Calculated properties

C15 HfFe2 [Fd-3m], (311) surface by DFT (r2SCAN) => surface energy per unit area 2.61 J/m^2
Ho3AlN (holmium aluminum nitride) [Pm-3m], (110) slab by DFT (r2SCAN) => surface energy per unit area 1.54 J/m^2
Hg27AsS26 [F-43m], (110) slab by DFT (r2SCAN) => surface energy per unit area 0.25 J/m^2
m-Al13Co4 [C2/m], (11-1) slab, no spin by DFT (r2SCAN) => surface energy per unit area 1.43 J/m^2
Ta-Ni-Al compound Ta4NiAl [P4/mcc], (211) slab, no spin by DFT (r2SCAN) => surface energy per unit area 2.66 J/m^2
Sc2TcSi2 (scandium technetium silicide) [P4/mbm], (221) slab by DFT (r2SCAN) => surface energy per unit area 2.03 J/m^2
BaTaO3 (barium tantalum oxide) [Pm-3m], (211) slab by DFT (r2SCAN) => surface energy per unit area 1.31 J/m^2
La3Pt2Si3 (lanthanum platinum silicide) [Cmcm], (010) slab by DFT (r2SCAN) => surface energy per unit area 0.90 J/m^2
perovskite USrO3, (010) slab by DFT (r2SCAN) (remark: may be polar) => surface energy per unit area 0.81 J/m^2
Ti-Nb-Mo compound Ti2NbMo2 [R-3m], (10-14) slab by DFT (r2SCAN) => surface energy per unit area 2.50 J/m^2
LaNiAsH [P4/nmm], (100) surface, no spin by DFT (r2SCAN) => surface energy per unit area 1.10 J/m^2
Ni-Bi compound NiBi3 [Im-3], (301) slab, no spin by r2SCAN+rVV10 => surface energy per unit area 0.74 J/m^2
DyRhO3 [Pnma], (001) surface by DFT (r2SCAN) => surface energy per unit area 1.91 J/m^2
HoRuGa3 [Pm-3m], (100) surface by DFT (PBEsol) => surface energy per unit area 1.64 J/m^2
Sr-Pd-Sn compound SrPdSn3 [I4mm], (101) slab by DFT (r2SCAN) => surface energy per unit area 0.67 J/m^2
AgCd2AlS4 (silver cadmium aluminum sulfide) [Pmn2_1], (110) slab by r2SCAN+rVV10 => surface energy per unit area 0.48 J/m^2